Computed values

r²SCAN run on rutile GeO2 (space group P42/mnm), Si on Ge's site next to interstitial H, charge +1, Cs symmetry, local vibrational mode: the 2nd highest of 4, a bend or wag of H across its bond to O finished: isotope shift of the harmonic wavenumber (D in place of the defect's H) = -335.3 cm-1, harmonic H/D wavenumber ratio (D in place of the defect's H) = 1.364
r²SCAN run on alpha-GaN, beryllium–beryllium complex (Be_i–Be_Ga), charge +1, Cs symmetry, local vibrational mode: the 2nd highest of 10 finished: isotope shift of the harmonic wavenumber (¹⁵N in place of ¹⁴N at an N 1.68 Å from the defect's Be) = -8.6 cm-1
r²SCAN run on wurtzite ZnO, lithium–aluminum complex (LiZn–AlZn), charge 0, Cs symmetry, local vibrational mode: the 8th highest of 10, in a phonon gap (remark: its lab check passed, but had no case like this) finished: isotope shift of the harmonic wavenumber (⁶Li in place of ⁷Li at the defect's Li) = 1.2 cm-1, isotope shift of the harmonic wavenumber (¹⁸O in place of ¹⁶O at an O 1.76 Å from the defect's Al) = -7.4 cm-1